Calculated properties

clean MgO(100), surface Mg atom (bonded to 5 O, and to Cl of the adsorbate; 0.1 Å above the adsorbate-free surface's top heavy atom) beside intact adsorbed AlMe2Cl, coverage 0.71 per nm²; r2SCAN+rVV10; smallest bond length d(Mg–O) 2.03 Å; largest bonded Mg–O distance 2.24 Å; interatomic distance of the Mg-Cl bond (substrate to adsorbate) 2.57 Å